DFT results

At the HISS level, K incorporated on the Ti sublattice in C54-TiSi₂ (doped with 12.5% potassium) shows an electronic DOS in a window of about ±0.4 eV centered on the Fermi energy of 0.278 states/eV per atom.